Simulation summary

crystal & system & method & remark & result \\
\hline
gaseous Ru(OMe)2 & name: dimethoxoruthenium & PBE0-D3(BJ)//ωB97X-D3(BJ) & not checked against measurements & vertical ionization potential 8.18 eV; vertical electron affinity (VEA) 1.17 eV; EA_ad 1.32 eV; vertical detachment energy of the anion 1.46 eV \\
gaseous LaHCl2 & name: dichlorohydridolanthanum & CCSD(T)//ωB97X-D3(BJ) & not checked against measurements & vertical ionization potential 9.48 eV; first adiabatic ionization energy 8.74 eV; vertical electron affinity (VEA) 1.20 eV; EA_ad 1.29 eV; vertical detachment energy of the anion 1.39 eV \\
gaseous PtCl2(CO) & name: carbonyldichloroplatinum & ωB97M-V//ωB97X-D3(BJ) & not checked against measurements & vertical ionization potential 10.06 eV; first adiabatic ionization energy 9.89 eV; vertical electron affinity (VEA) 2.51 eV; EA_ad 3.18 eV; vertical detachment energy of the anion 3.75 eV \\
gaseous MoCl5(NMe3) & name: pentachloro(trimethylamine)molybdenum & B2GP-PLYP-D3(BJ)//ωB97X-D3(BJ) & not checked against measurements & vertical ionization potential 8.10 eV; adiabatic ionisation potential (AIP) for forming the cation as weakly bound fragments 8.28 eV; vertical electron affinity (VEA) 3.34 eV; EA_ad 3.68 eV; vertical detachment energy of the anion 3.80 eV \\
gaseous SnCl4(SMe2) & name: tetrachloro(dimethyl sulfide)tin & r2SCAN-D4//ωB97X-D3(BJ) & not checked against measurements & vertical ionization potential 9.59 eV; adiabatic ionisation potential (AIP) for forming the cation as weakly bound fragments 8.50 eV; vertical electron affinity (VEA) 1.14 eV; EA_ad 2.37 eV; vertical detachment energy of the anion 3.13 eV \\
gaseous Nb(vinyl)F4 & name: tetrafluoro(vinyl)niobium & PBE0-D3(BJ)//ωB97X-D3(BJ) & not checked against measurements & vertical ionization potential 11.03 eV; first adiabatic ionization energy 9.64 eV; vertical electron affinity (VEA) 1.09 eV; EA_ad 1.72 eV; vertical detachment energy of the anion 2.26 eV \\
gaseous GaMe(NiPr2) & name: (diisopropylamido)(methyl)gallium & PBE0-D3(BJ)//ωB97X-D3(BJ) & not checked against measurements & vertical ionization potential 6.98 eV; first adiabatic ionization energy 5.43 eV; vertical electron affinity (VEA) 0.66 eV; EA_ad 1.16 eV; vertical detachment energy of the anion 1.47 eV \\
gaseous GeFBr & name: bromofluorogermylene & CCSD(T)//ωB97X-D3(BJ) & - & vertical ionization potential 10.61 eV \\
gaseous BCl(AsH3) & name: (arsine)chloroboron & ωB97M-V//ωB97X-D3(BJ) & not checked against measurements; the neutral has a lower form & vertical ionization potential 9.21 eV; first adiabatic ionization energy 7.39 eV; adiabatic electron affinity EA_ad (anion undergoes rearrangement) 3.03 eV \\
gaseous Co2(CO)8 & name: dicobalt octacarbonyl & r2SCAN-D4//ωB97X-D3(BJ) & the double hybrid and the other functionals disagree & vertical ionization potential 8.19 eV \\
gaseous MoCl4(OtBu) & name: (tert-butoxo)tetrachloromolybdenum & ωB97M-V//ωB97X-D3(BJ) & not checked against measurements; far from the other functionals & vertical ionization potential 8.93 eV \\
gaseous SnCl2(OH2) & name: aquadichlorotin & PBE0-D3(BJ)//ωB97X-D3(BJ) & not checked against measurements & vertical ionization potential 9.61 eV; first adiabatic ionization energy 9.05 eV; vertical electron affinity (VEA) 0.34 eV; adiabatic EA with the anion optimized to a complex of weakly interacting fragments 1.43 eV; vertical detachment energy of the anion (weakly bound fragments) 2.13 eV \\
gaseous SiH(OEt)3 & name: triethoxysilane & r2SCAN-D4//ωB97X-D3(BJ) & not checked against measurements & vertical ionization potential 9.34 eV; first adiabatic ionization energy 9.03 eV \\
gaseous Te(iPr)2 & name: diisopropyltellurium & B2GP-PLYP-D3(BJ)//ωB97X-D3(BJ) & not checked against measurements & vertical ionization potential 7.45 eV; first adiabatic ionization energy 7.40 eV \\
gaseous Fe(CO)3(NMe3) & name: tricarbonyl(trimethylamine)iron & r2SCAN-D4//ωB97X-D3(BJ) & not checked against measurements & vertical ionization potential 7.21 eV; vertical electron affinity (VEA) 0.47 eV; EA_ad 1.10 eV; vertical detachment energy of the anion 1.45 eV \\
gaseous MoF3Cl & name: chlorotrifluoromolybdenum & ωB97M-V//ωB97X-D3(BJ) & not checked against measurements & vertical ionization potential 9.80 eV; first adiabatic ionization energy 9.41 eV; vertical electron affinity (VEA) 1.14 eV; EA_ad 2.52 eV; vertical detachment energy of the anion 4.01 eV \\